Simulation summary

compound	symmetry	system	method	net magnetic moment of the simulation cell (spin only) [μB]	maximum spin magnetic moment on a single atom [μB]
Ba₄IrO₆	R3̄c	Pt atom occupying an Ir lattice site, 1 out of 4	DFT-r2SCAN	3	0.521